Computed values

Q: What does HSE give for an yttrium–hydrogen defect pair (Y_Zr–H_i) in ordered Hf0.5Zr0.5O2 [Pc] (spin magnetic moments of 0 and 1 μB in charge states 0 and -1, respectively) (remark: one charge is never the lowest (negative U); the host also self-traps holes; such values missed their lab check)?
A: The emission FWHM at 0 K for hole capture in charge state -1 is 0.63 eV.

Q: What does rev-vdW-DF2 give for an ordered monolayer of the carboxylic acid C13H23F3O2 (R-COOH → RCOO* + ½ H2, R = 12,12,12-trifluorododecyl) on bare NiAl(110) surface (remark: not checked against measurements; a small difference, which magnifies errors)?
A: The energy change per molecule added on taking the packing density from 2.89 to 3.46 per nm² (negative if energy is released) is -2.4 eV and the energy change per molecule added on taking the packing density from 3.46 to 4.33 per nm² (negative if energy is released) is -2.7 eV.

Q: What does r2SCAN+rVV10 give for a free-standing (101) film of 6 cation layers cut from anatase (I41/amd) TiO2 (2×1 cell, bare, doped with 1 Ta for Ti and 1 N for O per 39 Å² cell, dopants in the second cation layer) (remark: not checked against measurements)?
A: The ECN_av(Ta) is 5.8, the average Ta bond length is 1.977 angstrom, the mean Ta Bader charge is 2.90 e, the mean number of cations bound to N is 3, the average N bond length is 1.920 angstrom and the mean N Bader charge is -1.40 e.

Task: estimate the RPBE ΔSCF on r2SCAN+rVV10 geometries result for a surface O atom (bonded to 3 Ti, and to Si of the adsorbate; 0.2 Å above the adsorbate-free surface's top heavy atom) beside the adsorbed product of the step O-H* + Si2Cl6 → O-Si(SiCl3)Cl2* + HCl (SiCl3 = trichlorosilyl) on TiN(111) slab capped by a complete O plane in place of the next N plane, with one O–H bond per three capping O atoms (surface concentration Γ = 1.08 nm⁻²) (remark: its lab check passed, but had no case like this; an idealized termination; the product may have lower forms).
Answer: binding energy of the O 1s photoemission line (zero at the Fermi level, calibrated using one measured line) 532.04 eV

Task: estimate the r²SCAN result for a regular Si atom (as a self-trapping site) near the interface of HfO2/SiO2 on Si(001) (in HfO2 (amorphous), distance 0.2 Å to the first SiO2–HfO2 boundary, interface 2, site with 4-fold oxygen coordination) (remark: one site in one model; shallow levels aren't counted).
Answer: charge state of lowest formation energy over the whole Si band gap 0.00 e

Q: What does GGA-PBEsol give for the band of the rock of CH3 bonded to N (the 3rd highest in wavenumber of 3 such; one mode per cell) at the reacting site before the step NMe2* + H* → HNMe2 (earlier: HNMe2 dissociates at a bond to H) on clean Ir(111) surface (simulation cell of 1.0 nm²) (remark: not checked against measurements)?
A: The IIR per cell (E ⊥ surface) is 0.0 km/mol.

Q: What does rev-vdW-DF2 give for Cl loss from adsorbed SiH2Cl2 to give SiH2Cl* and Cl* on the Co/Si termination of CoSi(100) after preadsorption of 3.4 CO/nm² (A = 1.17 nm²) (remark: not checked against measurements)?
A: The reaction energy at infinite separation of the adsorbed species is -0.24 eV.

Q: What does HSE give for Nb on W's site beside F on S's site in free-standing monolayer 2H-WS2?
A: The lowest-energy charge state for a mid-gap Fermi level is 0.00 e, the highest accessible stable charge state q is 0.00 e and the minimum stable defect charge q_min is -1 e.

Q: What does r2SCAN+rVV10 give for the reaction Hf* + F* + Hhfac(g) → Hf(hfac)* + HF(g) at a top Hf atom (originally bonded to 6 F) on HfF4(-111) (1.78 nm² cell) (remark: not checked against measurements)?
A: The ligand uptake energy (negative = exothermic) is -0.62 eV.

Q: What does r2SCAN+rVV10 give for the etch step (*O)3SiF + HF(g) + H2O(g) → (*O)2SiF2 + *OH + H2O(g) (HF breaking the Si-O back bond, with H2O as the proton's relay) on amorphous SiO2 surface with 1.4 free OH/nm² (1.45 nm² slab cell, reaction at the Si with starting bonds of 1.58 Å to F and 1.63, 1.63 and 1.65 Å to O, of which the 1.65 Å one is cleaved) (remark: this method missed its lab check on barriers; a barrierless path may exist; a lower path may exist; one patch of a glass that a learned potential made; one site of one small amorphous model; other bonds change too; the saddle covers only part of the step; the surface is metastable, as it has a lower form)?
A: The activation barrier relative to the adsorbed reactants is 0.99 eV, the barrier height relative to the separated reactants is -0.21 eV and the ΔE‡_rev (adsorbed products → TS) is 2.44 eV.

Q: What does LAK on r2SCAN geometries give for an O atom (bonded to 2 Ga and 1 Zn; 2.56 Å from the defect) at an O vacancy (charge 0; the missing O was bonded to 1 Ga and 3 Zn; nearest metals Ga at 1.6 Å, Zn at 1.7 Å, Zn at 2.6 Å, Zn at 2.8 Å and Ga at 3.2 Å) in amorphous Ga-Zn oxide (Ga:Zn = 1:5) (remark: such values missed their lab check; a learned potential made the glass)?
A: The ¹⁷O C_Q is 4.21 MHz.

Task: estimate the optB86b-vdW on r2SCAN geometries result for a rhodium interstitial defect (Rh_i) in WC [P-6m2] (remark: not checked against measurements).
Answer: solution energy of Rh relative to bulk Rh 10.54 eV

Q: What does ωB97M-V//ωB97X-D3(BJ) give for the gas-phase reaction CoCp2 + Si(OH)4 → Co(OSi(OH)3)Cp + CpH (second reactant: a molecular model of a silanol, in a model with no Si-H; surface modeled: silica) (remark: not checked against measurements; the new group bends back onto the metal, which a surface may not allow)?
A: The enthalpy change of the reaction at 298 K is 52.8 kJ mol⁻¹.

Task: estimate the r²SCAN result for In at the Σ13 (431)[-111] symmetric tilt grain boundary in fcc Cu (most stable solute configuration, Γ = 1/0.98 atoms/nm²).
Answer: closest In-Cu separation at the solute atom 2.62 angstrom, Bader charge of solute In 0.48 e and site volume of the In solute from Voronoi tessellation 15.0 Å3

Q: What does RPBE//rev-vdW-DF2 give for the surface reaction CC(O)O(ads) → CO2(ads) + C(ads) on oxygen-covered Ru(10-15) (14.8 O atoms/nm²) (A = 1.35 nm²) (remark: the layer rearranges into a higher form than its reference, and a lower one may exist; the search may have missed a lower arrangement of the layer)?
A: The activation barrier relative to the adsorbed reactant is 0.50 eV.

Q: What does HSE give for an osmium atom occupying an aluminum lattice site (Os_Al) in wurtzite AlN (charge 0, spin 1/2, about Cs symmetry, nucleus: Al with 4 N at 1.86 to 1.89 Å, 3.12 Å from the atom with the most spin, mean of 2 alike) (remark: the isotropic part lacks core polarization)?
A: The a_iso(²⁷Al) is -8.45 MHz and the ²⁷Al dipolar hyperfine coupling b (A∥ = a_iso + 2b) is 0.97 MHz.